DFT results

With r²SCAN+rVV10, we obtain for the Na2PtO2 (001) (Immm)/CuInS2 (110) (I-42d) interface an ideal work of separation of 0.532 J m-2, a shortest film–substrate distance of 2.16 angstrom and an interface dipole potential step ΔV of -1.58 eV.

Calculations on a RbErO2 (10-14) (R-3m)/CuGaS2 (110) (I-42d) stack with r²SCAN+rVV10 with HSE06 band edges (remark: 4f levels left out) yield a valence band offset of RbErO2 with respect to CuGaS2 of -0.914 eV and a conduction band offset of RbErO2 with respect to CuGaS2 of 1.99 eV.

Calculations on the TeO3 (01-12) (R-3c)/SnO2 (100) (P4_2/mnm) interface with r²SCAN+rVV10 yield an ideal work of separation of 1.77 J m-2, a shortest film–substrate distance of 1.90 angstrom and an interface dipole potential step ΔV of 1.53 eV.

Calculations on HfS3 on PtSTe with r²SCAN+rVV10 yield a binding energy Eb of 16.3 meV/Å², an interlayer distance of 3.59 angstrom and a potential step due to the interface dipole of 0.0221 eV.

With r²SCAN+rVV10 with HSE06 band edges, we obtain for the 2D heterostructure MoTe2/WTe2 (remark: this method failed a lab check: barrier for holes) a valence band offset of WTe2 with respect to MoTe2 of 0.319 eV.

With HSE06+SOC, we obtain for the junction between Ge0.90625Si0.09375 and ZnS0.5Se0.125Te0.375 (substrate: GaAs(110)) (remark: this method failed a lab check: barrier for electrons) a conduction band offset of ZnS0.5Se0.125Te0.375 with respect to Ge0.90625Si0.09375 of 0.278 eV.

Calculations on tetragonal As1 I1 Zn2 (space group No. 122) with r²SCAN+rVV10 yield a magnetic moment per atom of 0.00 Bohr magnetons per atom.

Calculations on the Bi–InP (001) interface with r²SCAN with HSE06 band edges (remark: this method failed a lab check: a barrier's change between two contacts on one III–V crystal; this method failed a lab check: a barrier's change between two nitrides or other such compounds on Si or Ge) yield a Schottky barrier height for electrons of 0.440 eV and a Schottky barrier height for holes of 0.897 eV.